Simulation summary

* Ca2Ir2Zn (space group C2/c, #15): r²SCAN formation energy -0.5 eV per atom
* Y2Mg15Zn2 (space group R-3m, #166): r²SCAN formation energy 0.0 eV per atom
* CsHg5Cl11 (space group C2/m, #12): r2SCAN+rVV10 formation energy -1.0 eV per atom
* HfTiMoCo (space group P4mm, #99): r²SCAN formation energy -0.2 eV per atom
* K3RaBr4 (space group P6_3/mmc, #194): r2SCAN+rVV10 formation energy -1.9 eV per atom
* Cr4Mn2Al3C3 (space group C2/c, #15): r²SCAN formation energy -0.1 eV per atom
* FeVO4 (iron(III) vanadate) (space group I-4, #82): r2SCAN+U formation energy -2.0 eV per atom; vs experiment: FeVO4 (P-1): formation enthalpy = -277.72 kcal/mol (298 K)
* Ba2MnInTe5 (space group Cmc2_1, #36): r2SCAN+rVV10 formation energy -1.1 eV per atom
* (N2H6)(AsF3)F2 (space group Ama2, #40): r2SCAN+rVV10 formation energy -1.3 eV per atom
* DyAgTe2 (space group P-421m): r2SCAN+rVV10 formation energy -1.1 eV per atom
* KAgCoBr4 (space group I-4, #82): r2SCAN+U+rVV10 formation energy -0.9 eV per atom
* RbTcI6 (space group C2/m, #12): r2SCAN+rVV10 formation energy -0.5 eV per atom
* LaPd2PtGe (space group I4mm, #107): r²SCAN formation energy -0.9 eV per atom
* Mo12NiSi3 (space group Pmmm, #47): r²SCAN formation energy -0.2 eV per atom
* Ru2AuAl3 (space group P4/mmm, #123): r²SCAN formation energy -0.7 eV per atom
* LiYOSe (space group P4/nmm, #129): r²SCAN formation energy -2.7 eV per atom
* Hf2InN (space group R3m, #160): r²SCAN formation energy -1.1 eV per atom
* Ca10Al6Si13N30 (space group P1, #1): r²SCAN formation energy -1.4 eV per atom
* C12H8O2S (space group P2_1, #4): r2SCAN+rVV10 formation energy -0.1 eV per atom
* Ca4Mg4Ru3H22 (space group P-43m): r²SCAN formation energy -0.6 eV per atom
* ZnMo2O4 (space group P1): r2SCAN+U formation energy -1.8 eV per atom
* NbCo5 (space group Cmmm, #65): r²SCAN formation energy 0.0 eV per atom
* rutile-type zirconium oxide: r²SCAN formation energy -3.7 eV per atom; vs experiment: ZrO2 (baddeleyite, P21/c): formation enthalpy = -1097.5 kJ/mol (298 K)
* MoCrPt6 (space group P4/mmm, #123): r²SCAN formation energy -0.3 eV per atom